Computed values

* HfBaP₂ (R3̄m), (112̄0) face, 9.7 Å film: DFT-HSE06 (remark: doubtful: it includes the strain energy of another functional's geometry) surface energy 0.88 J/m²
* PdNi2Ge2 (Pm), (010) surface, 9.2 Å film: DFT-r2SCAN work function 4.76 eV
* InLuBa₂Se₅ (P2₁), V_In⁰, 36-atom cell: r2SCAN+D3(BJ) theoretical widest gap near the Fermi level 1.151 eV, theoretical gap between filled and empty levels 0.285 eV
* ZnMgO₂ (P4/nmm), (100) face, 9.0 Å film: PBEsol+U (remark: doubtful: it includes the strain energy of another functional's geometry) surface energy 2.08 J/m²
* PtCoFe (I4mm): DFT-PBEsol (remark: without LO-TO splitting) highest zone-center phonon frequency 246 cm⁻¹
* CaSrO₄ (C2/m), (010) face, 7.1 Å film: DFT-HSE06 mean distance to the nearest neighbour 1.790 Å, distance between the film's outermost nuclei 4.841 Å, shortest distance between two atoms 1.464 Å
* PtSn₂HfS₈ (C2/m), Ga_Sn, 1 in 4: DFT-r2SCAN lattice constant a 12.38 Å, lattice constant b 7.355 Å, lattice constant c 7.012 Å, mean distance from the doped site to its 6 nearest neighbours 2.479 Å, change in volume per atom -2.082 %
* Rh3Ni4 (I4/mmm), (101) surface, 7.8 Å film: DFT (LDA) density of states within about 0.2 eV of the Fermi level 2.011 states/eV per atom, spin polarisation near the Fermi level -26.97 %, largest spin moment on one atom 0.733 μB
* GaIn₄AsSb₄ (I4̄m2), (100) face, 4.5 Å film: DFT-r2SCAN mean distance to the nearest neighbour 2.693 Å, distance between the film's outermost nuclei 3.285 Å, shortest distance between two atoms 2.586 Å
* SnS₂ (R3̄m), Fe_Sn (site 1 of 2), 1 in 12: rVV10 (remark: doubtful: the run may have ended in a false, metastable or unconverged electronic or spin state) substitution energy 0.82 eV
* InPO₄ (I4₁/amd), Ti_In, 1 in 8: DFT-HSE06 theoretical gap between filled and empty levels 3.071 eV, net spin moment of the cell 1 μB, largest spin moment on one atom 0.852 μB
* TiW2Mn (F-43m), Cr substituting for Mn, 1 in 8: optB88-vdW (remark: doubtful: it includes the strain energy of another functional's geometry) substitution energy 0.30 eV
* Ga₂NiHf₆ (P6̄2m): BLYP density of states within about 0.4 eV of the Fermi level 1.003 states/eV per atom
* Al₄Pt₂TaTi (Pmm2): DFT-PBEsol volume 15.3 Å³ per atom
* Al₇CoTa₂Ti₂ (Imm2), V_Ti⁰ (site 1 of 2), 24-atom cell, from the pure elements: DFT-HSE06 (remark: doubtful: it includes the strain energy of another functional's geometry) formation energy 2.38 eV
* Al₆Ni₄CoIr (I4mm), Co_Ni⁰ (site 1 of 4), 24-atom cell, from the pure elements: DFT-PBEsol formation energy 0.15 eV